First-principles data

CH3CH2CH2(ads) on Al-terminated CuAl2(001), θ phase
functional: RPBE//rev-vdW-DF2
remark: the same calculation in rev-vdW-DF2 missed its lab check
formation energy (against CH4(g) and H2(g)): 2.14 eV

extra O atom at an interstitial site near the amorphous Al2O3/amorphous InGaZn4O7 interface, 0.6 Å into the amorphous InGaZn4O7 from interface 2, bonded to 1 In + 1 O + 1 Zn at charge 0, bonded to 1 Al + 2 In + 1 Zn at charge -2, Fermi level at the VBM of amorphous InGaZn4O7, against O2 molecules
functional: HISS
remark: one site in one model; not checked against measurements
formation energy (charge 0): 0.59 eV